Calculated properties

Within rev-vdW-DF2, an ordered monolayer of C6H6O (R-OH → RO* + ½ H2, R = phenyl) on (111) face of bare iridium (molecules packed at 5.24 per nm², 2 to a cell) (remark: not checked against measurements) is found to have a work function of the uncoated surface of 5.78 eV.

An ordered monolayer of the phosphonic acid C11H25O3P (R-PO(OH)2 → RPO3H* + ½ H2, R = undecyl) on bare Pt(111) (3.75 molecules per nm², 1 per cell) was studied in optB88-vdW on rev-vdW-DF2 geometries (remark: not checked against measurements; noisy by about 0.05 eV), where its work function of the uncoated surface equals 6.00 eV.